Simulation summary

- NaGe3Te4 (space group Cmmm), (201) surface: r²SCAN+rVV10 work function 4.8 eV
- tetragonal O4SnTi (space group P-421m): r²SCAN+rVV10 density 5.71 g/cm³, energy above competing phases 40 meV/atom, cohesive energy 5.92 eV/atom
- Pd5InAs (space group P4/mmm), (101) surface: r²SCAN surface energy 1.4 J/m²
- orthorhombic Ni3W(021) slab (space group Pmmn), treated as non-magnetic: GGA-PBEsol surface energy 2.8 J/m²
- monoclinic BrCu8F31Sr8 (space group Cm): r²SCAN+U (remark: the magnetic order is undecided) net magnetic moment 0.0 μB per atom
- orthorhombic CaCr2HgMg28O32 (space group Fmmm): HSE volume 10 Å³ per atom
- rhombohedral Ba4O3 (space group R-3m): r²SCAN density 5.40 g/cm³, energy above competing phases 57 meV/atom, cohesive energy 4.70 eV/atom, states at Fermi level 0.40 per eV per atom
- orthorhombic AlFe14Ti (space group Cmmm): r²SCAN largest atomic moment 2.82 μB, magnetisation 2.05 T, size of the spin polarisation at Fermi level 28 %
- Ta6Ni7 (space group R-3m): r²SCAN net magnetic moment 0.0 μB per atom
- TlTmS2 (space group R-3m): HSE (remark: 4f levels left out) theoretical least direct gap 3.28 eV, theoretical band gap with spin-orbit coupling 1.73 eV
- hexagonal IrLa2Si3 (space group P6/mmm): r²SCAN net magnetic moment 0.0 μB per atom
- BiSb3F20 (space group C2): an optimally tuned hybrid with spin-orbit coupling theoretical band gap 7.3 eV
- tetragonal FeZn2 (space group I4/mmm): r²SCAN volume 13 Å³ per atom
- hexagonal N2NbSc (space group P63/mmc): HSE volume 11 Å³ per atom
- CuPtAsS2 (space group Cmc21), neutral S vacancy: r²SCAN change of the net moment by a vacancy 0.00 μB
- tetragonal Ni2SnTi2 (space group P42/mnm): r²SCAN formation energy -0.5 eV per atom
- HgGeTe (space group Imm2): r²SCAN+rVV10 theoretical band gap 0.0 eV
- hexagonal CrNbSi(21-31) slab (space group P-62m): r²SCAN surface energy 2.4 J/m²
- tetragonal N2NbTi (space group P4/mmm): r²SCAN+rVV10 shear modulus 178 GPa, Young's modulus 450 GPa
- monoclinic BiO28Ta7Zn8 (space group Cm): r²SCANh formation energy -2.3 eV per atom
- trigonal Hg5STe4 (space group P3m1): r²SCAN+rVV10 formation energy -0.1 eV per atom
- monoclinic As2Te4Zr5 (space group C2/m): r²SCAN+rVV10 net magnetic moment 0.0 μB per atom
- Ba2Lu(BO3)2Cl (space group P21/m): r²SCAN+rVV10 formation energy -3.2 eV per atom
- trigonal OZr2 (space group P-31m): r²SCAN shear modulus 95 GPa, Young's modulus 241 GPa